Calculated properties

Task: estimate the hybrid DFT (HSE06) result for a substitutional selenium impurity in cubic diamond (C) (charge -1, spin 1/2, about Cs symmetry, nucleus: C with 3 C at 1.51 to 1.52 Å and 1 Se at 1.87 Å, 1.87 Å from the atom with the most spin, the higher in isotropic coupling's size of 2 such) (remark: this charge is never the stable one; probably depends on the cell's size).
Answer: isotropic ¹³C hyperfine coupling a 148 MHz, axial ¹³C hyperfine coupling b (A∥ = a + 2b) 9.09 MHz, net spin on the atom (in its Voronoi cell) 0.095 electrons, net s spin on the atom (in its PAW sphere) 0.020 electrons and net p spin on the atom (in its PAW sphere) 0.051 electrons

Q: What does r2SCAN on HSE06 geometries give for a silver substitutional on silicon in 4H-SiC (4H polytype, charge -2, spin 1/2, on the hexagonal site of Si, about C1 symmetry, nucleus: C with 4 Si at 1.87 to 1.90 Å, 6.35 Å from the atom with the most spin) (remark: in a test radical the isotropic part was over 25% off the all-electron value)?
A: The isotropic ¹³C hyperfine coupling a is 16.0 MHz and the axial ¹³C hyperfine coupling b (A∥ = a + 2b) is 5.66 MHz.